Calculated properties

the gas-phase dissociative ionization e⁻ + RhMeCl2 → RhCl2 + CH3⁺ + 2 e⁻ was studied in CCSD(T)//ωB97X-D3(BJ) (remark: not checked against measurements; a ground state's spin is unsure), where its thermodynamic energy threshold E_thr at 0 K equals 11.86 eV.

Within r²SCAN-D4/SMD//B3LYP-D4 with no outer waters, the aqueous conversion of [Cu(C2H8N2)(OH)] (distorted T-shaped, singlet, ligand bound by 2 amine N) to [Cu(C2H8N2)(OH)] (linear, singlet, ligand bound by 1 amine N) (ligand, in any protonation state: ethylenediamine) (remark: not checked against measurements) is found to have a standard Gibbs energy difference (products − reactants) at 25 °C of 0.6 kJ mol⁻¹.